Calculated properties

PBEsol gives v<sub>K</sub><sup>0</sup> in K<sub>2</sub>TaNbO<sub>6</sub> in Fm-3m, no. 225 (30-atom supercell) a mean outward shift of the defect site's first shell of neighbours of 0.020 Å and a largest shift of a host atom of 0.041 Å.
PBE gives the (11-20) Ga<sub>2</sub>AlN<sub>3</sub> surface in P3m1, no. 156 (8.0 Å thick film) an electron affinity of 3.97 eV.
PBEsol+D3 gives the (1 0 0) InGa<sub>2</sub>Sb<sub>3</sub> surface in I-4m2, no. 119 (6.6 Å thick film) (remark: doubtful) a work function of 4.43 eV.
MS2 gives a (110) surface slab of CdTe (approximately 14 Å thick) an ionization potential of 5.37 eV.
PBEsol gives Sn<sub>Al</sub> (site 1 of 3) in GaAl<sub>2</sub>P<sub>3</sub> in C222, no. 21 (substitution level 1/8) a substitution energy of 1.95 eV.
MACE-MPA-0 (machine-learned potential) predicts that the (1 1 0) face of beta-brass (CuZn) (12.5 Å thick film) has a surface energy of 1.02 J/m².
PBE predicts that v<sub>Zr</sub><sup>0</sup> in HfZrTiN<sub>3</sub> in P3m1, no. 156 (24-atom supercell, elemental reference states) has a formation energy of 2.51 eV.
PBEsol gives v<sub>Al</sub><sup>0</sup> (next to 3 Al, 3 Cu, 2 Ni and 3 Pt) in PtNiCuAl<sub>2</sub> in P3m1, no. 156 (30-atom supercell, elemental reference states) a formation energy of 3.11 eV.